* antipolar Pbca phase of ZrO2 with In substituted on 6.25% of the cation sites and 1.56% of the O sites vacant for charge compensation, clamped to the polar phase's (001) plane at 0% biaxial strain, in its own lowest orientation, one quasi-random Zr30In2O63 cell: r2SCAN+rVV10 Q_Bader(In), mean 2.01 e, Q_Bader(Zr), mean 2.69 e, Q_Bader(O), mean -1.34 e